Simulation summary

Crystal	Symmetry	Case	Theory	Result
rhombohedral SnCu3Ca2	R-3m	-	DFT-PBEsol	(ρλ)_ab 16.31 10⁻¹⁶ Ω m²; c-axis resistivity–mean free path product 10.94 10⁻¹⁶ Ω m²; ν_H 0.283; longitudinal wave velocity of the polycrystalline aggregate 4.505 km s⁻¹; isotropic aggregate V_S 2.478 km s⁻¹; Θ_D (elastic) 309.7 K
tetragonal TiRb2Cl4Br2	I4/mmm	+1.6% equibiaxial strain in (001)	DFT-PBEsol	lowest q = 0 optical phonon frequency ν_opt (minus sign if imaginary) 19.55 cm-1